Computed values

* Cu3S2Se (P-6m2): PBE density of states within about 0.4 eV of the Fermi energy 0.359 states/eV per atom
* TiHgCO (P3m1): optB88-vdW volume per atom 15 Å^3/atom
* AlTaN2 (P-6): LAK (remark: doubtful: it includes the strain energy of another functional's geometry) formation energy from the elements -0.8 eV atom⁻¹
* ordered Ta0.5Nb0.5C (R-3m): PET-MAD-S 1.6 (machine-learned potential) volume per atom 11 Å^3/atom
* Al3NiTi2 (Pmm2): EAM (force field) (remark: without LO-TO splitting) maximum zone-center phonon frequency (no LO-TO splitting) 309 cm-1
* caesium lead chloride (Pnma): PBE0@PBE calculated lowest direct band-gap energy E_dir 5.171 eV
* ZrSeTe (R3m): PBE mean Fermi velocity ⟨vF⟩ 2.256 10⁵ m/s
* ordered Ge0.2Si0.8C (P3m1): PBEsol hole effective mass (harmonic mean over directions) 0.565 m0